DFT results

[DFT-PBEsol] BaMgIn3, (100) film, about 7 Å thick, with Tl for the outermost In: density of states within about 0.2 eV of the Fermi level = 0.744 states/eV per atom
[rev-vdW-DF2] Ir₃PtGe₄ [Pm, no. 6], Cu replacing Ir (CuIr) (site 1 of 3), substitution level 1/12: density of states within about 0.4 eV of the Fermi level = 0.264 states/eV per atom
[SOGGA] BaAuIn₂Si [I4mm, no. 107], neutral Si vacancy defect (VSi), supercell of 25 atoms: density of states within about 0.4 eV of the Fermi level = 0.434 states/eV per atom
[MACE-MPA-0 (machine-learned potential)] LiScPdSn [F4̄3m, no. 216], neutral Sc on the Li site (ScLi), 32 atoms per supercell, pure elements as reference: formation energy = 0.71 eV